Computed values

At the PBEsol+DMFT level, a neutral Sb-on-Ni antisite (5-fold site) in Sr2PtNi3Sb4 in P-4m2 (30-atom cell) shows a largest lasting moment of a d shell in the paramagnet of 0.171 μB and a largest instantaneous moment of a d shell of 0.990 μB. At the PBEsol+DMFT level, a (101)-oriented film of AlCr<sub>4</sub>V (thickness ≈ 8 Å, W substituted for the outermost Cr) shows a largest lasting moment of a d shell in the paramagnet of 0.301 μB, a largest instantaneous moment of a d shell of 2.011 μB and a mass enhancement of the quasiparticles of 1.183. According to PBEsol+DMFT, CuMnGaS3 in P1 has a largest lasting moment of a d shell in the paramagnet of 4.698 μB and a largest instantaneous moment of a d shell of 4.731 μB. At the PBEsol+DMFT level, indium-site nickel (NiIn) in CuAu-type InCuS<sub>2</sub> (on 1 of 8 sublattice sites) shows a largest lasting moment of a d shell in the paramagnet of 0.544 μB and a largest instantaneous moment of a d shell of 1.031 μB.